- interstitial O beneath the TiN(100) surface, adsorbate density 9.8 O nm⁻² (7/cell), lowest-energy position of the weakest-bound atom for depths from 2.15 to 4.3 Å, remaining adsorbates on the surface: rev-vdW-DF2 (remark: metastable, as a structure with a displaced host atom lies over 1 eV lower) vibrational frequency of O in the fixed host (lowest of three modes) 470 cm⁻¹, vibrational frequency of O in the fixed host (middle of three modes) 558 cm⁻¹, vibrational frequency of O in the fixed host (highest of three modes) 761 cm⁻¹
- subsurface interstitial O under the Rh(100) surface, the most weakly bound atom of an adsorbed layer of 5.2 O atoms/nm² (3 per cell), with the others left on the surface, most stable site 2.15 to 4.3 Å deep: rev-vdW-DF2 (remark: metastable, as a structure with another adatom moved lies lower) vibrational frequency of O in the fixed host (lowest of three modes) 296 cm⁻¹, vibrational frequency of O in the fixed host (middle of three modes) 298 cm⁻¹, vibrational frequency of O in the fixed host (highest of three modes) 543 cm⁻¹
- additional O atom in a-Ti35Al15N50, in one cell, at the most stable site, with nearby atoms Al 1.76, Ti 1.93, Al 2.00 Å away: r²SCAN (remark: a most stable site has a host atom moved to another place, and a lower one may have been missed; a learned potential made the glass) vibrational frequency of O in the fixed host (lowest of three modes) 352 cm⁻¹, vibrational frequency of O in the fixed host (middle of three modes) 374 cm⁻¹, vibrational frequency of O in the fixed host (highest of three modes) 678 cm⁻¹
- transition state for diffusion of O into the Mo/Si-terminated tetragonal MoSi2(110) surface, weakest-bound atom of a 5.6 atoms/nm² O adlayer (3 per supercell), between its preferred adsorption site and its preferred subsurface site in the top 2.15 Å, others still adsorbed: rev-vdW-DF2 (remark: the saddle leads to a state with another adatom moved) vibrational frequency of O in the fixed host (lower of two modes across the path) 362 cm⁻¹, vibrational frequency of O in the fixed host (higher of two modes across the path) 575 cm⁻¹
- O adsorbed on Si/Ti-terminated Ti5Si3(0001), adsorbate density 4.2 O nm⁻² (2/cell), lowest-energy position of the weakest-bound atom, remaining adsorbates on the surface: rev-vdW-DF2 vibrational frequency of O in the fixed host (lowest of three modes) 270 cm⁻¹, vibrational frequency of O in the fixed host (middle of three modes) 454 cm⁻¹, vibrational frequency of O in the fixed host (highest of three modes) 535 cm⁻¹
- the transition state for diffusion of O into the Ru(10-10) surface, the most weakly bound atom of an adsorbed layer of 10.1 O atoms/nm² (7 per cell), with the others left on the surface, between its most stable site up to 2.15 Å deep and that 2.15 to 4.3 Å deep: rev-vdW-DF2 (remark: the saddle leads to a state with another adatom moved) vibrational frequency of O in the fixed host (lower of two modes across the path) 470 cm⁻¹, vibrational frequency of O in the fixed host (higher of two modes across the path) 806 cm⁻¹
- interstitial O in the Pt(111) subsurface, adsorbate density 10.6 O nm⁻² (5/cell), lowest-energy position of the weakest-bound atom for depths from 2.15 to 4.3 Å, remaining adsorbates on the surface: rev-vdW-DF2 (remark: the layer reconstructs the surface, and other reconstructions may be lower; a whole plane shifted sideways, so it may depend on the slab's size; metastable, as a structure with a displaced host atom lies lower) vibrational frequency of O in the fixed host (lowest of three modes) 327 cm⁻¹, vibrational frequency of O in the fixed host (middle of three modes) 358 cm⁻¹, vibrational frequency of O in the fixed host (highest of three modes) 427 cm⁻¹
- an extra O atom in amorphous Ta36Si14N50, in one cell, at the most stable site, with nearby atoms Ta 2.09, Ta 2.23, Ta 2.26, Ta 2.42 Å away: r²SCAN (remark: a most stable site has a host atom moved to another place, and a lower one may have been missed; a learned potential made the glass) vibrational frequency of O in the fixed host (lowest of three modes) 342 cm⁻¹, vibrational frequency of O in the fixed host (middle of three modes) 348 cm⁻¹, vibrational frequency of O in the fixed host (highest of three modes) 500 cm⁻¹